Simulation summary

We ran r²SCAN+rVV10 on SF₄ adsorbate on the clean (111) surface of rhodium (non-dissociative adsorption, θ = 1.01 nm⁻²) and found that its shortest bond length between an S atom of the adsorbate and an Rh atom of the surface is 2.32 Å, its shortest bond length between an F atom of the adsorbate and an Rh atom of the surface is 2.23 Å and its largest S-F bond length change upon adsorption is 0.127 Å.